Simulation summary

We ran r2SCAN+rVV10 on La2BiO2 (101) on ZnGeP2 (110) (remark: this method failed a lab check: work of separation) and found that its separation work is 0.986 J m-2.